1. W6Ag (R-3), (10-10) surface, 3.4 Å film: EAM (force field) surface energy 2.26 J/m²
2. Ga1 Rh3 (Pmmn), (100)-oriented surface, 6.6 Å film: r2SCAN+SOC (remark: doubtful: it includes the strain energy of another functional's geometry) surface energy 1.73 J/m²
3. Sc5AlN6 (Cmmm), (010) surface, 13.2 Å film: DFT (r2SCAN) surface energy 1.21 J/m²
4. CsGaBr4 (Pnma), (100) surface, 18.2 Å film: HSE12 (remark: doubtful: it includes the strain energy of another functional's geometry) surface energy 0.06 J/m²
5. Ag5 Pt3 (P4/mmm), (110)-oriented surface, 4.0 Å film: EAM (force field) surface energy 1.49 J/m²
6. C2 Ga1 Ge1 V4 (P-6m2), (11-20)-oriented surface, 4.4 Å film: DFT (r2SCAN) surface energy 2.51 J/m²
7. Co1 Ni2 W1 (I4/mmm), (100)-oriented surface, 5.2 Å film: HSE03 (remark: doubtful: it includes the strain energy of another functional's geometry) surface energy 2.08 J/m²
8. Ag1 In1 Mg2 S4 (Cm), (010)-oriented surface, 4.1 Å film: AM05 (remark: doubtful: it includes the strain energy of another functional's geometry) surface energy 0.40 J/m²